## RhNaS₂(112̄0) surface [P3̄m1, trigonal], 7.2-Å-thick slab
DFT (LDA) results
ionization potential: 4.82 eV

## Ti₂Sb₂TeSe [Imm2, orthorhombic]
PET-MAD-S 1.6 (machine-learned potential) results
atomic volume: 22.5 Å³/atom

## ZnHg₄Se₂Te₃ [R3m, rhombohedral]
hybrid DFT (HSE06) results
calculated E_g: 0.00 eV

## InP, thin film exposing the (100) face, ≈14 Å thick, P → N substitution at the outermost P sites
hybrid DFT (HSE06) results
calculated smallest direct gap: 0.798 eV

## Tl3CO3F [P63/m], B substituting for C, 1 in 4
DFT (r2SCAN) results
a: 7.462 Å
cell length c: 5.986 Å
mean distance between the dopant and its 3 nearest neighbours: 1.374 Å
relative variation of the volume per atom: -1.833 %

## NbCuAl [I4mm], neutral Cu-on-Nb antisite, 27-atom cell, from the pure elements
hybrid DFT (HSE06) results
remark: doubtful: it includes the strain energy of another functional's geometry
defect formation enthalpy ΔH_f: 1.23 eV

## Ir2ZnGa [Fm-3m]
DFT (r2SCAN) results
remark: doubtful
N(E) within ~0.4 eV of E_F: 0.282 states/eV per atom

## RbGaH2 [Pnma], Ba substituting for Rb, 1 in 16
DFT (r2SCAN) results
a: 7.462 Å
b: 4.567 Å
cell length c: 9.346 Å
mean distance between the dopant and its 8 nearest neighbours: 2.876 Å
relative variation of the volume per atom: 0.299 %